First-principles data

BaIrRhB₂ (space group I4̄m2, #119), neutral iridium self-interstitial (Irᵢ), 25 atoms per supercell
functional: DFT-LDA
density of states within about 0.4 eV of the Fermi level: 0.268 states/eV per atom

tantalum (Ta) (space group P6₃/mmc, #194), titanium at a substitutional site (TiTa) (16-fold site), 1 of 36 replaced
functional: BEEF-vdW
density of states within about 0.4 eV of the Fermi level: 0.859 states/eV per atom